According to r2SCAN+SOC, tetragonal Mg2HfZr3In6 in I4mm (P = 3 GPa) has a density of states N(E) averaged over approximately EF ± 0.4 eV of 0.476 states/eV per atom.
According to HSE06 hybrid DFT, tetragonal RhSi2 in I4/mcm has a density of states N(E) averaged over approximately EF ± 0.4 eV of 0.249 states/eV per atom and a highest Gamma-point phonon wavenumber of the calculated cell of 459.9 cm^-1.
At the r2SCAN meta-GGA level, hexagonal Ta2NiAl3 in P63/mmc (P = 20 GPa) shows a density of states N(E) averaged over approximately EF ± 0.4 eV of 0.365 states/eV per atom.
At the r2SCAN meta-GGA level, monoclinic BaYZnAg3 in Cc shows a density of states N(E) averaged over approximately EF ± 0.4 eV of 0.623 states/eV per atom and a highest Gamma-point phonon wavenumber of the calculated cell of 165.2 cm^-1.